First-principles data

formula	case	method	remark	overall reaction energy per atom removed [eV]
ScF<sub>3</sub>(100) slab at its fivefold-coordinated site	reaction Sc* + 3 F* + 2 SiI4(g) → Sc vacancy + ScFI2(g) + 2 SiFI3(g) at a top Sc atom (originally bonded to 5 F), 1.62 nm² supercell	HSE06-D3(BJ)//r²SCAN+rVV10	r2SCAN+rVV10 missed its lab check on which materials etch; includes a rearrangement of the surface; the vacancy's form may be peculiar to r2SCAN+rVV10	5.30
NiF<sub>2</sub>(110) facet	reaction Ni* + 2 F* + 2 PMe3(g) → Ni vacancy + NiF2(PMe3)2(g) at a top Ni atom (originally bonded to 5 F), 1.20 nm² supercell	r²SCAN+rVV10	not checked against measurements	2.45